crystal; symmetry; case; method; remark; equilibrium activation energy of diffusion by N vacancies, from its most stable site (Nb-rich) [eV]; equilibrium activation energy of diffusion by N vacancies, from its most stable site (N-rich) [eV]
hexagonal N1 Nb1; P-6m2; solute Sn atoms, Δμi ≤ 0 and vacancy E_f ≥ 0 as the only bounds on the rich limits, no limits from other compounds; optB86b-vdW on r2SCAN geometries; "the same calculation in r2SCAN missed its lab check; this route is in doubt"; 8.55; 16.56